Q: What does r²SCAN+rVV10 give for CaMgAsI (#166)?
A: The modulus of elasticity in shear is 16 GPa and the Young's modulus is 39 GPa.

Q: What does r²SCAN+U give for CuVO3 (#161)?
A: The modulus of elasticity in shear is 40 GPa and the Young's modulus is 109 GPa.

Task: estimate the r2SCAN meta-GGA result for Ta2BC (#63).
Answer: modulus of elasticity in shear 179 GPa and Young's modulus 449 GPa

Q: What does r2SCAN meta-GGA give for TiFe4Si3 (Im-3m)?
A: The modulus of elasticity in shear is 180 GPa and the Young's modulus is 440 GPa.

Task: estimate the r²SCAN+rVV10 result for SrBiTaO4F2 (Pc).
Answer: modulus of elasticity in shear 49 GPa and Young's modulus 122 GPa

Q: What does r2SCAN meta-GGA give for Y2BiSb (#166)?
A: The modulus of elasticity in shear is 38 GPa and the Young's modulus is 94 GPa.

Task: estimate the r²SCAN+rVV10 result for La4AsP3 (#221).
Answer: modulus of elasticity in shear 48 GPa and Young's modulus 118 GPa

Task: estimate the DFT (PBEsol) result for K2SnS3 (#2).
Answer: modulus of elasticity in shear 8 GPa and Young's modulus 21 GPa